First-principles data

AlInMgTe₄ [Ama2]; AM05 (remark: doubtful: it includes the strain energy of another functional's geometry); formation energy referenced to the Ama2 phases of MgAl₂Te₄ and MgIn₂Te₄: 4.811 meV/atom